Computed values

When a Si substitutional on C in C2 Cr1 Ti1 (space group P6<sub>3</sub>/mmc) (substituted fraction x = 1/16) is calculated with LDA, the density of states within about 0.4 eV of the Fermi level is 0.379 states/eV per atom.
We ran r2SCAN on Nb6 Ru7 (space group R-3m) and found that its volume is 16 Å³ per atom.
When Ag5 Al1 La6 (space group Cmmm) is calculated with PBEsol, the volume is 26 Å³ per atom.
We ran r2SCAN+rVV10 on Co1 Ni3 Ru3 (space group Imm2) and found that its net moment is 0.6 μB per atom.
When the (001) facet of Ca1 In2 Pd1 (space group Cmcm) (15.5 Å thick film) is calculated with PBEsol, the density of states within about 0.2 eV of the Fermi level is 0.542 states/eV per atom.
We ran r2SCAN on a Bi substitutional on Ge in stannite Cu<sub>2</sub>HgGeS<sub>4</sub> (space group I-42m) (substituted fraction x = 1/4) and found that its lattice constant a is 5.540 Å, its lattice constant c is 10.73 Å, its mean distance from the doped site to its 4 nearest neighbours is 2.615 Å and its change in volume per atom is 3.421 %.
We ran r2SCAN+rVV10 on a B substitutional on C (5-fold site) in dimagnesium tricarbide (space group C2/m) (substituted fraction x = 1/36) and found that its substitution energy is 1.5 eV.
We ran r2SCAN on the (001) facet of Cr1 Cu8 (space group I4/mmm) (7.3 Å thick film) and found that its work function is 4.4 eV.
We ran MS0 on a S substitutional on Se (site 2 of 4) in a sheet of Mo2 Se4 Te2 W1 (substituted fraction x = 1/12) (remark: doubtful) and found that its electron affinity is 4.2 eV.
We ran optB88-vdW on a neutral Te vacancy (site 1 of 4) in YSb4Te7 (space group P-3m1) (36-atom cell, from the pure elements) (remark: doubtful: it includes the strain energy of another functional's geometry) and found that its defect formation energy is 0.3 eV.
We ran PBEsol on the (10-10) facet of Hf1 In1 Pd1 (space group P-62m) (13.1 Å thick film) and found that its work function is 4.3 eV.
We ran SOGGA on the (010) surface of CuNiSbS3 (space group P212121) (11.1 Å film) (remark: doubtful: it includes the strain energy of another functional's geometry) and found that its surface energy is 0.7 J/m².
We ran r2SCAN on a neutral In-on-B antisite in InAl2BP4 (space group Pm) (32-atom cell) and found that its mean outward shift of the defect site's first shell of neighbours is 0.405 Å and its largest shift of a host atom is 0.449 Å.
We ran PBEsol on the (100) facet of Ni2 Rh1 Ru1 (space group I-4m2) (7.2 Å thick film) and found that its surface energy is 3.0 J/m².
When C1 N3 Ti2 Zr2 (space group R3m) is calculated with MGGAC, the theoretical band gap is 0.0 eV.
We ran r2SCAN on the (100) facet of Al4 Mo1 (space group I4/m) (16.4 Å thick film) and found that its density of states within about 0.2 eV of the Fermi level is 0.475 states/eV per atom.
We ran r2SCAN on the (001) facet of Ag1 Au1 (space group Imma) (10.1 Å thick film) and found that its mean distance to the nearest neighbour is 2.866 Å, its distance between the film's outermost nuclei is 8.198 Å and its shortest distance between two atoms is 2.839 Å.
We ran PBEsol on a neutral P vacancy in RbKAgP (space group P21/m) (32-atom cell, from the pure elements) (remark: doubtful) and found that its defect formation energy is 2.7 eV.
When a H substitutional on N in δ′-niobium mononitride (substituted fraction x = 1/18) is calculated with PBEsol, the density of states within about 0.4 eV of the Fermi level is 0.302 states/eV per atom.
When a Ti substitutional on Zr in Mg3 Zr2 (space group R-3m) (substituted fraction x = 1/14) is calculated with r2SCAN, the density of states within about 0.4 eV of the Fermi level is 0.710 states/eV per atom.
We ran r2SCAN on Bi4Al3GaO12 (space group P2) and found that its hole mass (harmonic mean over directions) is 1.228 m_e and its energy of mixing from BiGaO3 and BiAlO3 in the Pcca structure is 1.888 meV/atom.
When Ca2 Ge3 Pd4 Sc1 (space group P-4m2) is calculated with r2SCAN+rVV10, the energy of formation is -0.8 eV per atom.
When the (001) facet of manganese metagermanate (space group C2/c) (7.7 Å thick film) is calculated with LDA (remark: not the ground state), the largest spin moment on one atom is 4.582 μB.
We ran HSE06 on C7 Ta5 V2 (space group R-3m) and found that its energy of formation is -0.7 eV per atom.
When the (010) facet of Hg1 Pb2 S5 Sn2 (space group Cm) (8.3 Å thick film) is calculated with LDA (remark: doubtful: it includes the strain energy of another functional's geometry), the surface energy is 0.5 J/m².
We ran TASK on the (100) facet of Cu1 Gd1 O1 Se1 (space group P4/nmm) (7.8 Å thick film) and found that its largest spin moment on one atom is 6.753 μB.
When a neutral vacancy on the Ge sublattice (site 1 of 2) in Al2 Ge2 O7 (space group P2<sub>1</sub>/m) (44-atom supercell) is calculated with LDA (remark: doubtful: the run may have ended in a false, metastable or unconverged electronic or spin state), the net spin moment of the cell is 0.000 μB and the largest spin moment on one atom is 0.000 μB.
When a (001) film of HfCoAl2 (about 13 Å thick (on the ordered crystal's own axes), with Ga for the outermost Al) is calculated with r2SCAN, the work function is 4.3 eV.
When Au2 Cs1 P1 (space group Cmcm) is calculated with N12, the volume is 32 Å³ per atom.
When a neutral C interstitial defect in Pt1 Si1 Ti1 (space group Pnma) (supercell size: 24 atoms, reference: pure elements) is calculated with r2SCAN, the defect formation energy is 2.1 eV.
When a P substitutional on S (site 5 of 5) in B2 S5 Sr2 (space group P1) (substituted fraction x = 1/20) is calculated with r2SCAN+D3(BJ) (remark: doubtful: it includes the strain energy of another functional's geometry), the substitution energy is 2.9 eV.
We ran r2SCAN on Ba2CdB2O6 (space group C2/m) and found that its volume is 14 Å³ per atom.